DFT results

[rev-vdW-DF2] adlayer of N(CH₃)₂ on the Al termination of Al₃Ti(110), 1.4 nm² cell (remark: not checked against measurements): E_f/adsorbate (mean) at 5.7 per nm², gas references CH₄, NH₃ and H₂ = 1.37 eV, E_f/adsorbate (mean) at 6.4 per nm², gas references CH₄, NH₃ and H₂ = 1.64 eV
[RPBE//rev-vdW-DF2] ruthenium (0001) substrate carrying an adsorbed layer of atomic chlorine, 1.02 nm² cell: mean formation energy per adsorbate at 1.0 per nm², against Cl₂(g) = -2.10 eV, mean formation energy per adsorbate at 2.9 per nm², against Cl₂(g) = -2.10 eV, mean formation energy per adsorbate at 3.9 per nm², against Cl₂(g) = -2.10 eV, mean formation energy per adsorbate at 5.9 per nm², against Cl₂(g) = -1.99 eV, mean formation energy per adsorbate at 6.9 per nm², against Cl₂(g) = -1.92 eV, mean formation energy per adsorbate at 7.9 per nm², against Cl₂(g) = -1.78 eV
[optB88-vdW//rev-vdW-DF2] adlayer of CH₃O on the Al termination of RuAl(100), 1.07 nm² cell (remark: not checked against measurements; the surface itself rearranges; at best metastable in rev-vdW-DF2; a forced packing, past saturation; may be far too high, as forms that rebuild the surface were set aside): E_f/adsorbate (mean) at 14.0 per nm², gas references CH₄, H₂O and H₂ = 0.73 eV, E_f/adsorbate (mean) at 14.9 per nm², gas references CH₄, H₂O and H₂ = 0.98 eV
[RPBE//rev-vdW-DF2] Si/NiSi(111) adlayer system with atomic Si on the mixed Ni/Si termination, 1.16 nm² cell (remark: not checked against measurements; at best metastable in rev-vdW-DF2): integral formation energy per adsorbate at 13.8 nm⁻², SiH₄(g)/H₂(g) references = 0.07 eV, integral formation energy per adsorbate at 15.5 nm⁻², SiH₄(g)/H₂(g) references = 0.17 eV
[optB88-vdW//rev-vdW-DF2] CHC adsorbed on Si-terminated tetragonal MoSi₂(112), 1.24 nm² cell (remark: not checked against measurements; the surface itself rearranges; at best metastable in rev-vdW-DF2; a forced packing, past saturation): integral formation energy per adsorbate at 12.9 nm⁻², CH₄(g)/H₂(g) references = 3.71 eV
[optB88-vdW//rev-vdW-DF2] tungsten (110) substrate carrying an adsorbed layer of atomic nitrogen, 1.14 nm² cell: mean formation energy per adsorbate at 14.1 per nm², against N₂(g) = -1.31 eV
[RPBE//rev-vdW-DF2] atomic O adlayer on Si-terminated TiSi(210) (b < c < a), 0.97 nm² cell (remark: not checked against measurements; the surface itself rearranges; at best metastable in rev-vdW-DF2; may be far too high, as forms that rebuild the surface were set aside): mean formation energy per adsorbate at 19.5 per nm², against O₂(g) = -3.16 eV
[RPBE//rev-vdW-DF2] an adlayer of NH2 on Si-terminated NbSi2(10-12), 1.53 nm² cell (remark: not checked against measurements; the surface itself rearranges; at best metastable in rev-vdW-DF2; may be far too high, as forms that rebuild the surface were set aside): integral formation energy per adsorbate at 14.3 nm⁻², NH₃(g)/H₂(g) references = 0.23 eV
[RPBE//rev-vdW-DF2] fluorine adatom layer on the NiAl(110) surface exposing both aluminum and nickel, 0.94 nm² cell (remark: not checked against measurements; the surface itself rearranges; at best metastable in rev-vdW-DF2): mean formation energy per adsorbate at 12.8 per nm², against F₂(g) = -3.52 eV
[r²SCAN+rVV10//rev-vdW-DF2] SiH adlayer on Si-terminated C54-TiSi₂(111), 1.36 nm² cell (remark: not checked against measurements; the surface itself rearranges): integral formation energy per adsorbate at 6.6 nm⁻², SiH₄(g)/H₂(g) references = -0.35 eV, integral formation energy per adsorbate at 8.8 nm⁻², SiH₄(g)/H₂(g) references = -0.35 eV, integral formation energy per adsorbate at 11.0 nm⁻², SiH₄(g)/H₂(g) references = -0.26 eV, integral formation energy per adsorbate at 13.2 nm⁻², SiH₄(g)/H₂(g) references = -0.12 eV
[r²SCAN+rVV10//rev-vdW-DF2] N adatoms on the Si-terminated (011) surface of IrSi (axes b < a < c), 1.57 nm² cell (remark: not checked against measurements; the surface itself rearranges): mean formation energy per adsorbate at 7.6 per nm², against N₂(g) = 0.54 eV
[RPBE//rev-vdW-DF2] iridium (211) substrate carrying an adsorbed layer of atomic carbon, 1.09 nm² cell (remark: the surface itself rearranges): integral formation energy per adsorbate at 16.4 nm⁻², CH₄(g)/H₂(g) references = 2.60 eV, integral formation energy per adsorbate at 17.4 nm⁻², CH₄(g)/H₂(g) references = 2.65 eV